When YbAuSi (space group Imm2) is calculated with r2SCAN+rVV10, the formation enthalpy is -0.83 eV per atom. When LiCa3OsO6 (lithium calcium osmium oxide) (space group #167) is calculated with r²SCAN, the formation enthalpy is -2.52 eV per atom.